| Crystal | Space group | Case | Functional | Remark | Result | experimental value |
|---|---|---|---|---|---|---|
| SrCeAsP | R3m | - | r²SCAN+rVV10 | - | mean Bader basin volume (Sr) 19.7 Å³; mean Bader basin volume (Ce) 20.4 Å³; mean Bader basin volume (As) 35.7 Å³; mean Bader basin volume (P) 33.8 Å³ | - |
| Ti₈Rh₃Pd | P4/mmm | - | r2SCAN | - | mean interband ε2 from 800 to 2500 nm 45 | - |
| Na₂Ca₄ZrNbSi₄O₁₇F | P2₁ | - | r2SCAN | - | nearest neighbours (Si–O) 1.60 Å; nearest neighbours (Nb–O) 1.83 Å; nearest neighbours (Zr–O) 2.07 Å; nearest neighbours (Na–F) 2.20 Å; nearest neighbours (Ca–F) 2.25 Å; nearest neighbours (Ca–O) 2.27 Å | - |
| Y₂GaSn | Amm2 | - | r2SCAN | - | absorption of a small sphere in water (400 to 700 nm) 15 μm²/μm³; absorption of a small sphere in water (700 to 1350 nm) 7.7 μm²/μm³ | - |
| NiCuZn₄ | C2/m | - | r2SCAN | - | unscreened plasma energy of free electrons 7.28 eV; least unscreened plasma energy over polarisations 6.57 eV; lowest plasmon 13.08 eV; plasmonic quality −ε1/ε2 at 633 nm 0.49; sunlight absorbed by an opaque piece 29 %; daylight through a 10 nm film 30 % | - |
| ScMgZn2 | P63/mmc | - | r2SCAN | - | states at the Fermi level per eV per atom of its element (Sc 3d) 0.77; states at the Fermi level per eV per atom of its element (Zn 3d) 0.008 | - |
| body-centered cubic platinum | - | - | r2SCAN | elastically unstable | density 20.9 g/cm³ | Pt (native platinum, Fm-3m): density 21.5 g/cm³ |
| WNi₆Al | P4/mmm | - | r2SCAN | - | field gradient Vzz (W) 5.60 ×10²¹ V/m²; field gradient's asymmetry (W) 0.00; field gradient Vzz (Al) 0.06 ×10²¹ V/m²; field gradient's asymmetry (Al) 0.00; quadrupole coupling size (Al) 0.202 MHz; highest NQR line (Al) 0.060 MHz | - |
| C14H12CuN2O8S2 | P-1 | - | r²SCAN+rVV10 | - | electrons per atom (filled shells, N 2p) 4.1; band centre from the valence band top (filled shells, N 2p) -3.97 eV; electrons per atom (filled shells, H 1s) 0.6; band centre from the valence band top (filled shells, H 1s) -5.90 eV; electrons per atom (filled shells, Cu 3d) 9.2; band centre from the valence band top (filled shells, Cu 3d) -1.75 eV | - |
| HfTa₅C₄ | C2/m | - | r2SCAN | - | states at the Fermi level per eV per atom of its element (Hf 5d) 0.18; states at the Fermi level per eV per atom of its element (Ta 5d) 0.43; states at the Fermi level per eV per atom of its element (C 2p) 0.070 | - |
| TiNbAlC | P6₃mc | - | r2SCAN | - | wavelength (dip in reflectance) 510 nm; reflectance (dip in reflectance) 42 % | - |
| Y₄MgRuZn₂ | R3̄m | - | r2SCAN | metallic, and in good metals electrons carry most of the heat | bulk over shear modulus 2.05; longitudinal sound speed 4.45 km/s; transverse sound speed 2.42 km/s; mean sound speed 2.70 km/s; Debye temperature 283 K; minimum lattice thermal conductivity 0.64 W/(m K) | - |
| MgHf2Ir3 | P4/mmm | - | r2SCAN | - | quadrupole coupling size (Hf) 88.6 MHz; highest NQR line (Hf) 19.0 MHz | - |
| Tl₂InVF₆ | P1̄ | - | r²SCAN+U | - | electron density of states mass 8.1 m_e; effective density of conduction states at 300 K 5.8e+20 per cm³; distance to the next conduction band of its spin 0.55 eV; distance to the conduction bottom of the other spin 0.59 eV; hole mass 14 m_e; hole density of states mass 12 m_e | - |
| La₆Ni₂Ga | Immm | - | r2SCAN | - | mean Bader basin volume (La) 29.3 Å³; mean Bader basin volume (Ni) 23.7 Å³; mean Bader basin volume (Ga) 35.3 Å³ | - |
| BaCaGa | C2/m | - | r2SCAN | - | mean Bader basin volume (Ba) 36.6 Å³; mean Bader basin volume (Ca) 23.4 Å³; mean Bader basin volume (Ga) 48.2 Å³ | - |
| LiCaInN₂ | P2₁/c | - | r2SCAN | - | nearest neighbours (Li–N) 2.04 Å; nearest neighbours (In–N) 2.15 Å; nearest neighbours (Ca–N) 2.43 Å | - |
| Sr₂BiIrO₆ | R3̄ | 193Ir Mössbauer spectrum | r2SCAN | - | isomer shift against Ir metal (Ir) -0.22 mm/s | - |
| CsBiHg₂Br₈ | P1̄ | - | r²SCAN+rVV10 | - | field gradient Vzz (Cs) -6.16 ×10²¹ V/m²; field gradient's asymmetry (Cs) 0.32; quadrupole coupling size (Cs) 0.511 MHz; highest NQR line (Cs) 0.108 MHz; field gradient Vzz (Bi) -13.0 ×10²¹ V/m²; field gradient's asymmetry (Bi) 0.44 | - |
| Sc₂Pd₄Sn₃ | P3̄m1 | - | r2SCAN | - | plasma frequency 3.64 eV; rms Fermi velocity 4.72 ×10⁵ m/s; resistivity times mean free path 19.2 ×10⁻¹⁶ Ω m²; lowest plasma frequency 3.20 eV; highest plasma frequency 3.83 eV; resistivity times mean free path along best axis 17.9 ×10⁻¹⁶ Ω m² | - |
| anorthite (CAS2) | P1̄ | - | r²SCAN with spin–orbit coupling | - | r2SCAN gap with the coupling 5.61 eV | - |
| Ca3NiPd | P21/m | - | r2SCAN | - | resistivity times mean free path along worst axis 35.8 ×10⁻¹⁶ Ω m² | - |
| Ni₂Pd₃Au | P4/mmm | - | r2SCAN | - | permittivity at 633 nm (ε1) -12; permittivity at 633 nm (ε2) 19 | - |
| double half-Heusler Ti₂FeNiSb₂ | - | - | r2SCAN | - | energy of formation -0.58 eV per atom | - |
| Ag₇Zn₅Sn | Imm2 | - | r2SCAN | - | plasma frequency 4.84 eV; rms Fermi velocity 7.70 ×10⁵ m/s; resistivity times mean free path 17.2 ×10⁻¹⁶ Ω m²; lowest plasma frequency 4.58 eV; highest plasma frequency 5.20 eV; resistivity times mean free path along best axis 15.2 ×10⁻¹⁶ Ω m² | - |
| C16H21NOTi | P-1 | - | r²SCAN with spin–orbit coupling | - | r2SCAN gap with the coupling 2.61 eV | - |
| Sr₂TlN | Cmcm | - | r²SCAN+rVV10 | - | mean Bader basin volume (Sr) 20.5 Å³; mean Bader basin volume (Tl) 40.6 Å³; mean Bader basin volume (N) 21.1 Å³ | - |
| Ba₃Ir₂Ga | P2₁/c | - | r2SCAN | - | theoretical band gap 0.00 eV | - |
| RbTl2NpCl8 | P2/m | - | r²SCAN+rVV10 | - | field gradient Vzz (Rb) 1.91 ×10²¹ V/m²; field gradient's asymmetry (Rb) 0.62; quadrupole coupling size (Rb) 6.17 MHz; highest NQR line (Rb) 3.28 MHz; field gradient Vzz (Tl) -12.3 ×10²¹ V/m²; field gradient's asymmetry (Tl) 0.78 | - |
| MnNiP₂ | Pmc2₁ | - | r2SCAN | - | largest spin moment within a sphere 1.96 μB; best other order less best altermagnet -8.5 meV per magnetic atom | - |
| C6H16Br2GeP2 | C2/c | - | r²SCAN+rVV10 | - | electron density of states mass 1.9 m_e; effective density of conduction states at 300 K 6.5e+19 per cm³; distance to the next conduction band 0.16 eV; hole mass 12 m_e; hole density of states mass 13 m_e; effective density of valence states at 300 K 1.2e+21 per cm³ | - |
| NiIr₂Pd | R3̄m | - | r2SCAN | - | mean Bader charge (Ni) 0.35 e; mean Bader charge (Ir) -0.19 e; mean Bader charge (Pd) 0.03 e | - |